Computed values

When a Ga atom (neighbours O at 1.81, 1.85 and 1.99 Å; H at 1.55 Å; nearest metal Zn at 2.70 Å; 1.55 Å from the defect) at interstitial H (charge -1; as H on metal; nearest metals Ga at 1.6 Å, Zn at 3.0 Å, In at 3.0 Å, Zn at 3.1 Å and Ga at 3.2 Å) in a-InGaZnO4 model prepared by cooling at 270 K/ps is calculated with LAK on r²SCAN geometries (remark: such values missed their lab check; a learned potential made the glass; usually not the lowest form at this charge; includes a lasting rearrangement of the glass), the quadrupole coupling C_Q of ⁷¹Ga is 33.7 MHz and the field-gradient asymmetry η is 0.66.